First-principles data

With GGA-PBE, we obtain for O3 Se1 Zr2 [Pmm2, no. 25] an energy of formation of -2.75 eV per atom.
Calculations on Nb2 O10 Zr3 [C2/m, no. 12] with MACE-MPA-0 (machine-learned potential) yield an energy of formation of -3.04 eV per atom.
Calculations on WMoP3Sb [Cm] with TPSS (remark: doubtful: it includes the strain energy of another functional's geometry) yield an energy of formation of -0.23 eV per atom.
Calculations on Na1 S4 V2 [P2/m, no. 10] with GGA-PBEsol (remark: doubtful: it includes the strain energy of another functional's geometry) yield an energy of formation of -1.21 eV per atom.